First-principles data

Task: estimate the r²SCAN with HSE06 band edges result for a film of MoOs on Al2O3 (remark: a learned potential made the glass; doubtful).
Answer: φBp 4.18 eV

Q: What does r²SCAN with HSE06 band edges give for a film of PtZn on SiO2 (remark: a learned potential made the glass; doubtful)?
A: The φBp is 5.25 eV.

Q: What does r²SCAN with HSE06 band edges give for a film of Ta3Ag on ZrO2 (remark: a learned potential made the glass; doubtful)?
A: The φBp is 4.00 eV.

Q: What does r²SCAN with HSE06 band edges give for a film of BeFe on SiO2 (remark: a learned potential made the glass; doubtful)?
A: The φBp is 5.32 eV.

Q: What does r²SCAN with HSE06 band edges give for Ru3Tc on amorphous HfO2 (remark: a learned potential made the glass; doubtful)?
A: The φBp is 3.53 eV.

Q: What does r²SCAN with HSE06 band edges give for a film of Ni3Pb on SiO2 (remark: a learned potential made the glass; doubtful)?
A: The φBp is 5.11 eV.

Task: estimate the r²SCAN+rVV10 with HSE06 band edges result for a SrTl(111)/Sb2TeSe2(0001) stack (remark: this method failed a lab check: a barrier's change between two metals on one substrate).
Answer: φBp 0.730 eV

Task: estimate the r²SCAN+rVV10 with HSE06 band edges result for an Al(111)/Sb2TeSe2(0001) stack (remark: this method failed a lab check: a barrier's change between two metals on one substrate).
Answer: φBp 0.800 eV

Task: estimate the r²SCAN with HSE06 band edges result for CoPt on amorphous Al2O3 (remark: a learned potential made the glass; doubtful).
Answer: φBp 3.37 eV

Task: estimate the r²SCAN with HSE06 band edges result for a film of HfPb on ZrO2 (remark: a learned potential made the glass; doubtful).
Answer: φBp 4.27 eV

Q: What does r²SCAN+rVV10 with HSE06 band edges give for a NiAl(110) contact to single-layer Bi2Se3 (remark: the sheet didn't stay whole; this method failed a lab check: a barrier's change between two contacts, against spectra)?
A: The φBp is 1.71 eV.

Q: What does r²SCAN with HSE06 band edges give for a film of HfSb on Al2O3 (remark: a learned potential made the glass; doubtful)?
A: The φBp is 4.37 eV.

Task: estimate the r²SCAN with HSE06 band edges result for a film of HfSb on ZrO2 (remark: a learned potential made the glass; doubtful).
Answer: φBp 4.20 eV

Q: What does r²SCAN with HSE06 band edges give for a film of Pt3Mg on SiO2 (remark: a learned potential made the glass; doubtful)?
A: The φBp is 5.21 eV.

Task: estimate the r²SCAN with HSE06 band edges result for MgNi on amorphous Al2O3 (remark: a learned potential made the glass; doubtful).
Answer: φBp 4.97 eV

Q: What does r²SCAN with HSE06 band edges give for a film of TlSi on Al2O3 (remark: a learned potential made the glass; doubtful)?
A: The φBp is 4.27 eV.

Task: estimate the r²SCAN+rVV10 with HSE06 band edges result for a TmTl(100)/Pb2ZrTiO6(110) [perovskite (100)] stack (remark: this method failed a lab check: a barrier's change between two metals on one substrate; 4f levels left out).
Answer: φBp 3.07 eV

Task: estimate the r²SCAN with hybrid band edges result for Si0.6Nb0.4O1.6N0.4 deposited on GaN (remark: a learned potential made the glass).
Answer: hole barrier height 0.530 eV

Task: estimate the r²SCAN with hybrid band edges result for La0.9Ti0.1O1.55 deposited on GaN (remark: a learned potential made the glass).
Answer: hole barrier height 0.110 eV

Q: What does r²SCAN+rVV10 with HSE06 band edges give for Pm-3m LaPd3(100) on Fm-3m PbSe(100) (remark: this method failed a lab check: a barrier's change between two metals on one substrate)?
A: The φBp is 0.147 eV.

Task: estimate the r²SCAN with hybrid band edges result for Si0.8Ta0.2O2.1 deposited on 4H-SiC (remark: a learned potential made the glass).
Answer: hole barrier height 3.19 eV

Q: What does r²SCAN with HSE06 band edges give for a film of PdZr on ZrO2 (remark: a learned potential made the glass; doubtful)?
A: The φBp is 4.10 eV.

Q: What does r²SCAN with HSE06 band edges give for a film of Pd3Ta on ZrO2 (remark: a learned potential made the glass; doubtful)?
A: The φBp is 3.54 eV.

Q: What does r²SCAN with HSE06 band edges give for a film of MgPb on Al2O3 (remark: a learned potential made the glass; doubtful)?
A: The φBp is 4.90 eV.

Task: estimate the r²SCAN with HSE06 band edges result for Ir3Tc on amorphous ZrO2 (remark: a learned potential made the glass; doubtful).
Answer: φBp 3.24 eV

Q: What does r²SCAN with HSE06 band edges give for a film of PdZr on Al2O3 (remark: a learned potential made the glass; doubtful)?
A: The φBp is 4.42 eV.

Q: What does r²SCAN+rVV10 with HSE06 band edges give for an AuZn(100)/PbS(100) stack (remark: this method failed a lab check: a barrier's change between two metals on one substrate)?
A: The φBp is 0.624 eV.

Q: What does r²SCAN+rVV10 with HSE06 band edges give for an Al(100)/CsPbCl3(100) stack (remark: this method failed a lab check: a barrier's change between two metals on one substrate)?
A: The φBp is 0.795 eV.

Task: estimate the r²SCAN with HSE06 band edges result for a film of Lu3Tc on ZrO2 (remark: a learned potential made the glass; doubtful).
Answer: φBp 4.33 eV

Q: What does r²SCAN with HSE06 band edges give for a film of In3Sr on SiO2 (remark: a learned potential made the glass; doubtful)?
A: The φBp is 6.10 eV.

Q: What does r²SCAN with HSE06 band edges give for a film of ScTa on HfO2 (remark: a learned potential made the glass; doubtful)?
A: The φBp is 4.58 eV.

Q: What does r²SCAN+rVV10 with HSE06 band edges give for Fm-3m Cu(100) on Pm-3m CsPbBr3(100) (remark: this method failed a lab check: a barrier's change between two metals on one substrate)?
A: The φBp is 0.716 eV.